Ba3Hf2SnO9 (#123); DFT-LDA (remark: doubtful: it includes the strain energy of another functional's geometry); E_f -3.32 eV per atom
In3Al2BN6 (#8); AM05; E_f -0.49 eV per atom